Calculated properties

formula & system & functional & remark & energy relative to the B adatom [eV] \\
\hline
B at a subsurface interstitial site of Al(111) & 2.0 B atoms/nm², most stable site up to 2.15 Å deep & BEEF-vdW on rescaled rev-vdW-DF2 geometries & the same calculation in rev-vdW-DF2 missed its lab check on pure metals; reference state: a whole plane shifted sideways, so it may depend on the slab's size & -0.24 \\